According to r2SCAN+rVV10, a gain peak (mostly the O-H stretch of weakly hydrogen-bonded OH bonded to Si) in the infrared difference spectrum (after less before, reacting groups only, field normal to the surface, 20 cm-1 line width) of the step O-H* + Si(nPr)(OMe)3 → O-Si(nPr)(OMe)2* + MeOH on α-cristobalite SiO2(101) with 4.9 single silanols per nm² (1.6 nm² cell) (remark: such values missed their lab check in r2SCAN+rVV10; the product may have lower forms) has a harmonic wavenumber of 3734 cm^-1.
At the PBEsol at r2SCAN's lattice level, a defect pair of a substitutional Sb atom and interstitial O in diamond cubic Si in Fd-3m (charge +1, C1 but nearly Cs symmetry, local vibrational mode: the highest of 2, an asymmetric Si-O-Si stretch) shows a vibrational wavenumber in the harmonic approximation using a cell with 64 sites and a single k point of 1083 cm^-1.
According to DFT (PBEsol), the band of the Al-O stretch of OH bonded to two Al (mixed with the motion of the slab's own bonds; 2 modes per cell) at the reacting site after the step O-H* + O-HfCl3* → (O)2HfCl2* + HCl (earlier: HfCl4 binds at O-H and loses Cl as HCl) on hydroxylated α-Al2O3(0001) (15.3 bridging OH/nm²) (lateral cell size 1.4 nm²) (remark: such values missed their lab check in r2SCAN+rVV10; the product may have lower forms; less sure, as it couples to atoms that were held) has a harmonic freq. (intensity-weighted avg.) of 650 cm^-1.
According to rev-vdW-DF2, the band of the Mo-O stretch of O bonded to Hf and Mo (the higher in wavenumber of 2 such; one mode per cell) at the reacting site after the step MoO2Cl2 → MoO2Cl* + Cl* on bare m-HfO2(-111) (lateral cell size 1.3 nm²) (remark: such values missed their lab check in r2SCAN+rVV10; the product may have lower forms) has a harmonic wavenumber of 904 cm^-1.
At the r2SCAN+rVV10 level, the band of the antisymmetric C-H stretch of CH3 bonded to C (2 modes per cell) at the reacting site after the step EtSH → SEt* + H* (EtSH dissociates at a bond to H) on bare Ru(0001) (1.0 nm² cell) (remark: such values missed their lab check in r2SCAN+rVV10; the product may have lower forms) shows a harmonic freq. (intensity-weighted avg.) of 3094 cm^-1, a 0→1 transition wavenumber (Morse oscillator estimate) of 2965 cm^-1 and a harmonic frequency with H replaced by D of 2291 cm^-1.
According to RPBE at r2SCAN's lattice, C on Si's site next to Ti on Si's site in 4H-SiC in P63mc (4H polytype, charge 0, C1 symmetry, local vibrational mode: the 2nd highest of 5 found about its light atoms, mostly of atoms other than the defect's C, in a phonon gap) (remark: its lab check passed, but had no case like this; the defect has a further local mode, which wasn't calculated) has a harmonic wavenumber of 700 cm^-1.
According to HSE06 at r2SCAN's lattice, a defect pair of Si substituting for Ga and a native O interstitial in monoclinic InGaZnO4 in P2/m (Ga and Zn ordered in rows, charge -1, C1 symmetry, local vibrational mode: the highest of 4) (remark: its lab check passed, but had no case like this) has a harmonic wavenumber of 929 cm^-1.
At the DFT (PBEsol) level, the band of the scissor of NH2 bonded to Si (one mode per cell) at the reacting site after the step N-HfCl3* + NH3 → N-HfCl2(NH2)* + HCl (earlier: HfCl4 binds at N-H and loses Cl as HCl) on β-Si3N4(0001) with 6.0 NH2 and 6.0 NH per nm² (1.5 nm² cell) (remark: such values missed their lab check in r2SCAN+rVV10; the product may have lower forms) shows a harmonic wavenumber of 1536 cm^-1.
At the HSE06 hybrid DFT level, a substitutional C atom in diamond-cubic Ge in Fd-3m (at the measured lattice, charge 0, Td symmetry, local vibrational mode: the only one, 3-fold degenerate) shows a vibrational wavenumber in the harmonic approximation using a cell with 64 sites and a single k point of 539 cm^-1.